Calculated properties

## zinc-blende ZnTe, Al incorporated on the Zn sublattice, +1 charge state, 1 × 10²⁰ defects per cm³, excluding phonon scattering by free carriers
HSE06 (partly with r2SCAN force constants) + T-matrix and Boltzmann transport results
remark: the same calculation in r2SCAN missed its lab check on dopants that give free carriers; the defect's scattering is probably a little low
reduction of the lattice thermal conductivity at 300 K: 10 %
added thermal resistivity at 300 K: 6.4 m K/kW

## clean β-Ga₂O₃ (010) surface, ordered monolayer of the thiol C18H38S (R-SH → RS* + H*, R = octadecyl, H* on a surface anion)
optB88-vdW on rev-vdW-DF2 geometries results
remark: not checked against measurements; the uncoated surface has a lower, rebuilt form; a small difference, which magnifies errors
reaction energy per added molecule (on going from 2.91 to 4.37 per nm², negative if favourable): -3.3 eV

## amorphous Si₃N₄ with F and NH surface densities of 4.3 and 4.3 nm⁻², respectively, etch step (*N)3SiF + Cl(g) → (*N)2SiClF + *N• (Cl• breaking the Si-N back bond, from the Si side), before the step the site Si has bonds of 1.58 (to F) and 1.73, 1.77 and 1.80 Å (to N), of which the 1.80 Å one breaks, 1.16 nm² slab cell
RPBE//r2SCAN+rVV10 results
remark: r2SCAN+rVV10 missed its lab check on barriers; a barrierless path may exist; a lower path may exist; for an etchant aimed at that atom, though a free one may go elsewhere; its edge-sharing tetrahedra may be unusually reactive; one patch of a glass that a learned potential made; one site of one small amorphous model; semilocal DFT tends to lower or remove radicals' barriers; the surface is metastable, as it has a lower form
activation barrier (from the adsorbed state): 0.29 eV
reverse barrier: 1.31 eV

## In-Ga-Zn oxide (amorphous, 1:4:1 metal atomic ratio), O atom (bonded to 1 In and 2 Ga; 2.88 Å from the defect) at interstitial H (charge -1; as H on metal; nearest metals Zn at 1.7 Å, Zn at 1.7 Å, Ga at 2.6 Å, Ga at 3.1 Å and In at 3.3 Å)
DFT-r2SCAN results
remark: not checked against measurements; a learned potential made the glass; usually not the lowest form at this charge; without the cell's charged background, about 0.2 eV higher per unit of positive charge; with the core hole its sign may differ
initial-state O 1s binding-energy shift (relative to its element's mean in the defect-free film): -0.35 eV
initial-state O 1s binding-energy shift (relative to the same atom without the defect): -0.04 eV